Q: What does GGA-PBEsol give for AuNa3Se2 (space group R-3c, no. 167)?
A: The ε(0) is 9.

Task: estimate the B3LYP result for ordered Ga0.75Al0.25P0.5Sb0.5 (space group Cmm2, no. 35) (remark: without LO-TO splitting).
Answer: highest-frequency Γ mode without LO–TO splitting 370 1/cm

Task: estimate the GGA-PBEsol result for Sc3HfAl8 (space group P3m1).
Answer: c33 188.2 GPa, c44 70.62 GPa, polycrystalline Poisson's ratio ν (Hill average) 0.196, v_L (polycrystal) 6.935 km s⁻¹, transverse acoustic velocity v_T in polycrystalline form 4.266 km s⁻¹ and Debye temperature Θ_D from the average sound velocity 539.6 K

Q: What does HSE give for RuV2 (space group P4/mmm, no. 123)?
A: The lowest optical phonon frequency at Γ (imaginary shown as negative) is 85.18 1/cm.